crystal  symmetry  system  method  remark  result
O3 on a Ge(100)-(2×1) slab whose dimer atoms each carry one Cl  -  undissociated, 0.78 molecules/nm²  HSE06-D3//r²SCAN+rVV10  not checked against measurements; distant slab atoms move, so it may depend on the cell's size; at best metastable, as a reacted form is lower in r2SCAN+rVV10; a bond of the surface opens  binding energy to the surface (negative if bound) -1.25 eV
HF2⁻ attack on a Si(NH2)3-NHSi(CH3)3 cluster representing SiCN with Si–N bond rupture in aqueous medium  -  3 additional explicit water molecules, 1 M etchant, associative mechanism  r²SCAN-D4/SMD//B3LYP-D4  this method missed its lab check  G(reactant complex) − G(separated reactants) at 25 °C 4.4 kJ/mol; ΔG of TS1 for Si-F bond formation at 25 °C with respect to the separate reactants 24.8 kJ/mol; Gibbs free energy of the first intermediate (adduct) relative to the separated reactants at 25 °C -30.6 kJ/mol; Gibbs free energy of the second intermediate (adduct) relative to the separated reactants at 25 °C 9.6 kJ/mol; Gibbs free energy change at 25 °C from the isolated reactants to the third transition state (transfer of hydrogen) 9.0 kJ/mol; ΔG(INT3, adduct) vs. separated reactants at 25 °C -6.2 kJ/mol
gas-phase dissociation Ta(NtBu)(NH2)3⁺ → Ta(NH2)3⁺ + NtBu  -  -  ωB97M-V//ωB97X-D3(BJ)  not checked against measurements  E_diss at 0 K 4.01 eV
low quartz (silicon dioxide)  -  substitutional As impurity at the Si site (AsSi), charge -1, atom: O with 1 Si at 1.61 Å and 1 As at 1.83 Å, 1.8 Å from the defect  PBEsol ΔSCF on r²SCAN geometries  such values missed their lab check  O 1s core-electron binding energy shift (ΔCEBE) relative to the pristine lattice -2.09 eV
wurtzite AlN  P63mc  interstitial N, charge +2, spin 1/2, about C1 symmetry, nucleus: Al with 4 N at 1.82 to 1.99 Å, 2.54 Å from the atom with the most spin  DD-PBE0 on HSE06 geometries  the isotropic part lacks core polarization  ²⁷Al isotropic hyperfine coupling constant 32.4 MHz; axial hyperfine coupling constant b of ²⁷Al with A∥ = a + 2b 5.78 MHz
free-standing (001) slab of polar orthorhombic (Pca21) Hf0.5Zr0.5O2 with 6 cation layers  -  polar axis c, Hf and Zr in alternate planes, with 2 × (O replaced by NH) on each face per 26 Å² cell, faces named by its polarization as cut  one-shot HSE06 on r²SCAN+rVV10 orbitals and geometries  not checked against measurements; the film left that phase as it relaxed, and what it became depends on the search  area-normalized excess energy ΔE/2A (average of both faces, relative to the crystal and free NH3 and H2O at 0 K) 2.511 J m-2; total energy referenced to the monoclinic (P21/c) bulk crystal and isolated NH3 and H2O at T = 0 K 757.4 meV per cation
hydroxylated monoclinic ZrO2(-111), with 4.5 bridging OH per nm²  -  reaction O-H* + HfI4 → O-HfI3* + HI, 1.33 nm² cell, gas at 10 Pa  transition-state theory on optB88-vdW//r²SCAN+rVV10  r2SCAN+rVV10 missed its lab check on sticking probabilities; a lower path may exist; other bonds change too  common logarithm of the rate coefficient for the reverse process (per second) at 250 °C 10.8; log10 of the reaction probability at 250 °C 0.0
Ti  P63/mmc  I2 stacking fault on (0001)  r2SCAN  rough  expansion normal to the fault plane 0.08 angstrom
amorphous WO3 with 4.1 OH per nm² (a model of tungsten's native oxide)  -  reaction [C4H12NSi]H* + Ru(EtCp)2 → [C4H12NSi]Ru(EtCp)* + EtCpH (Ru(EtCp)2 = bis(ethylcyclopentadienyl)ruthenium) at a full inhibitor layer of bis(dimethylamino)dimethylsilane (bound by SiMe2(NMe2)2 + 2 H* → SiC4H13N* + C2H7N; 2.0 per nm²), 1.46 nm² cell  HSE06-D3(BJ)//r²SCAN+rVV10  not checked against measurements; a structure isn't fully relaxed; from a constrained structure, not a true saddle; one patch of a glass that a learned potential made  transition-state energy relative to the separated reactants 4.24 eV; ETS − EIS, with the adsorbed state as initial state (IS) 5.12 eV
polar orthorhombic (Pca21) Hf0.5Zr0.5O2 with Gd on 3.12% of the cation sites and F on 1.56% of the anion sites  -  no applied stress, random alloy modelled by one Zr16Hf15GdO63F SQS, single-domain, axis convention: 1 the longest axis, 3 parallel to P on the fluorite-referenced branch  r²SCAN+rVV10  -  clamped-ion e33 0.62 C/m²; internal-strain part of the piezoelectric stress constant e33 -2.16 C/m²; C33 (clamped-ion) 431 GPa
homogeneous gas reaction in which ZrCl4 and Zn(C2H5)2 swap ligands to yield Zr(C2H5)Cl3 and Zn(C2H5)Cl  -  -  ωB97X-D3(BJ)  -  activation entropy at 298 K and 1 bar relative to the separated reactants on the singlet surface -184.4 J/(mol K); ZPE correction to the singlet barrier height measured from the isolated reactants 3.5 kJ/mol
gas-phase reaction Rh(MeCp)(C4H6) → Rh(MeCp) + butadiene  -  C4H6: butadiene  a collision-limit estimate on CCSD(T)//PBE0-D3(BJ)  not checked against measurements  log10 of an upper bound on the high-pressure rate constant in s⁻¹ at 200 °C -18.4; log10 of an upper bound on the high-pressure rate constant in s⁻¹ at 300 °C -11.6; log10 of an upper bound on the high-pressure rate constant in s⁻¹ at 400 °C -6.8
Si2N2O (disilicon dinitride oxide)  Cmc2_1  substitutional Sn impurity at the Si site (SnSi), spin-polarized, total moment 1 μB at charge state -1 and 0 μB at charge state -2  DD-r²SCAN  one charge is never the lowest (negative U); one vibration describes it poorly; such barriers missed their lab check, and real ones can be far lower  classical e⁻ capture barrier (CCD curve crossing, q_initial = -1) 0.17 eV; electron capture barrier from Marcus theory (initial charge state -1) 0.02 eV; Marcus-theory energy barrier to hole capture, initial charge -2 1.30 eV
gas-phase DEA reaction CH2(SiCl3)2 + e⁻ → SiCl3CHSiCl3⁻ + H  -  parent molecule: bis(trichlorosilyl)methane  CCSD(T)//ωB97X-D3(BJ)  not checked against measurements  0 K thermochemical threshold energy 0.78 eV
gaseous In(NMe2)2(OiPr)  -  -  PBE0-D3(BJ)  -  central-atom-to-ligand In-N distance 2.004 angstrom; central-atom-to-ligand In-O distance 1.994 angstrom; IAO partial charge of the central In atom 1.14 e; Bader charge of the central In atom 1.68 e
Cl_O defect in a-In-Ga-O (In/Ga = 1/2)  -  threefold O site in the pristine host with Ga at 1.82 Å and In at 2.10 and 2.21 Å, EF = EC, ½Cl2 and ½O2 as references  HSE06  a learned potential made the glass; not checked against measurements; one site in one model  E^f (q = +1) 1.44 eV
C54 titanium disilicide  Fddd  Au–vacancy pair moving on the Ti sublattice, path: the lowest for long-range travel along one line  PBEsol  a rival form or path lies close; not checked against measurements  volume of migration, defined as +∂Em/∂p 8.0 Å^3; biaxial strain sensitivity of the activation energy for migration, (001) plane, tension positive -116 meV/%; dE_m/dε (uniaxial stress ∥ [100], tensile ε > 0) -65 meV/%
amorphous Al2O3 with 7.2 OH/nm²  -  inhibitor layer of 1,3-dimethylimidazol-2-ylidene (bound by IMe → IMe*), 1.11 nm² of surface per supercell  HSE06-D3(BJ)//r²SCAN+rVV10  r2SCAN+rVV10 missed its lab check on layers' densities and losses; one more molecule would fit; one patch of a glass that a learned potential made; the slab has a lower form  reaction energy per additional molecule on increasing the coverage from 0 to 0.9 nm⁻² -1.88 eV; reaction energy per additional molecule on increasing the coverage from 0.9 to 1.8 nm⁻² -0.74 eV
amorphous HfO2 with 6.7 OH/nm²  -  reaction Hf(NMe2)4 → HfC8H24N4(H)* (in which the surface's O-H bond parts, with what it took from the surface in brackets; Hf(NMe2)4 = tetrakis(dimethylamido)hafnium) at a full inhibitor layer of butylphosphonic acid (bound by BuPO3H2 + OH* → PC4H10O3* + H2O; 3.3 per nm²), less one molecule per cell,, 1.19 nm² of surface per supercell  r²SCAN+rVV10  not checked against measurements; from a constrained structure, not a true saddle; one patch of a glass that a learned potential made  transition-state energy relative to the separated reactants -1.09 eV; change in transition-state energy due to the inhibitor (inhibited − uninhibited, most favorable site on each) 1.37 eV
hydrogen incorporated interstitially at the coincidence phase boundary between (111)-oriented Al3Sc and (0001)-oriented titanium  -  solute in its most stable interstice, coverage 1 atom per 0.87 nm², 1 surface cells matched to 4, twisted by 0°, Ti lattice strained -1.6% and -1.6%  r2SCAN  not checked against measurements; an idealized interface, with no sites tried inside the Ti  E_seg relative to a bulk Al3Sc interstitial site (negative = bound) -1.48 eV
an isolated pair of neutral Cl and Bi atoms  -  lowest electronic state found, classical scattering by the repulsive part of the potential, by centre-of-mass energy  scalar-relativistic Hartree-Fock  not checked against measurements  momentum transfer cross-section σmt at a collision energy of 100 eV 4.93 Å²; momentum transfer cross-section σmt at a collision energy of 300 eV 2.96 Å²; momentum transfer cross-section σmt at a collision energy of 1000 eV 1.56 Å²; momentum transfer cross-section σmt at a collision energy of 3000 eV 0.789 Å²
reaction Ir(Cp)* → Ir* + (Cp)* on Ir(111) precovered with 5.8 O per nm²  -  slab area 1.03 × 10⁻¹⁴ cm² per cell  optB88-vdW//rev-vdW-DF2  the same calculation in rev-vdW-DF2 missed its lab check on clean surfaces' barriers; DFT didn't follow the whole path  Ea from the adsorbed reactant 2.35 eV; ETS − E(separately adsorbed products) 1.98 eV; transition-state energy relative to that on the clean surface, both referenced to the gas phase 1.32 eV
La- and W-codoped o-HfO2 (Pca2₁), La at 6.25% and W at 3.12% of the cation sublattice  -  zero stress, single Hf29La2WO64 SQS cell, homogeneous polarization switching with polar and spacer layers interchanged  LDA  not checked against measurements  total energy change on polarization reversal with the dopant configuration frozen 2.0 meV per formula unit; half the switched polarization along c 54.8 μC cm⁻²
a 5-layer stack of BN in Ab Ca Ac Ca Ab stacking  -  sites lettered from the bottom, anions in capitals  HSE06 on r²SCAN+rVV10 geometries  not checked against measurements  energy of the top of the valence band measured from the vacuum level on the upper side, at 0.93 of the distance from Γ to K -6.515 eV; layer 1 character of the valence-band maximum (bottom layer = 1) 3 %; layer 2 character of the valence-band maximum (bottom layer = 1) 26 %; layer 3 character of the valence-band maximum (bottom layer = 1) 42 %; layer 4 character of the valence-band maximum (bottom layer = 1) 26 %; layer 5 character of the valence-band maximum (bottom layer = 1) 3 %
MoOI(ads) → MoO(ads) + I(ads) on Si-terminated tetragonal MoSi2(112)  -  -  harmonic transition-state theory on r²SCAN+rVV10//rev-vdW-DF2  the same calculation in rev-vdW-DF2 missed its lab check on barriers  log10 k_fwd (s⁻¹) at 200 °C 6.6; log10 k_fwd (s⁻¹) at 300 °C 7.6; log10 k_fwd (s⁻¹) at 400 °C 8.3; log10 of the backward rate constant in site⁻¹ s⁻¹ at 300 °C and unit coverages 10.2
reaction Mo((CH3)3CN)2(N(CH3)2)2* + O* → Mo((CH3)3CN)2(CH3NCH2)(N(CH3)2)* + OH* on Mo(110) precovered with 4.6 O per nm²  -  slab area 1.75 × 10⁻¹⁴ cm² per cell  rev-vdW-DF2  this method missed its lab check on clean surfaces' barriers  activation energy relative to the separately adsorbed reactants 1.59 eV
Gd-doped wurtzite AlN with Gd on 25% of cation sites  -  zero stress, one Al36Gd12N48 special quasirandom structure (SQS)  HSE06 on r²SCAN+rVV10 geometries  this method missed its lab check; 4f levels left out  calculated energy band gap (counting any defect levels) 3.9 eV
amorphous MoO3 surface bearing 4.1 OH groups per square nanometer, a model of the native oxide on Mo metal  -  reaction AcOH → OAc* + H* (by O-H scission; AcOH = acetic acid), 1.46 nm² of surface per supercell  optB88-vdW//r²SCAN+rVV10  r2SCAN+rVV10 missed its lab check on barriers; a lower path may exist; one patch of a glass that a learned potential made  ETS − EIS, with the adsorbed state as initial state (IS) 0.68 eV; transition-state energy relative to the separated reactants -0.47 eV
gas-phase reaction Mn(dmamp)2 → Mn(dmamp) + dmamp  -  dmamp: 1-dimethylamino-2-methyl-2-propoxo  r²SCAN-D4//PBE0-D3(BJ)  not checked against measurements; the functionals disagree widely  bond dissociation enthalpy at 298 K 387.1 kJ/mol
a 5-atom Cu cluster on monolayer MoTe2  -  unreacted with the surface  r²SCAN+rVV10  this method missed its lab check; the program warned about an electronic state  energy of the heaped or upright form less the flat-lying form 0.11 eV
Ti80Si20 (amorphous)  -  structure obtained by quenching the liquid  r²SCAN on PBEsol geometries  a learned potential made the glass  rough fraction of the site-projected N(EF) on Ti sites 99 %; rough fraction of the site-projected N(EF) on Si sites 1 %
the reaction CH2OH* → HCHO* + H* on Si-terminated NbSi2(10-12)  -  -  harmonic transition-state theory on rev-vdW-DF2  this method missed its lab check on barriers; the surface itself rearranges  log10 of the backward rate constant in site⁻¹ s⁻¹ at 300 °C and unit coverages 1.0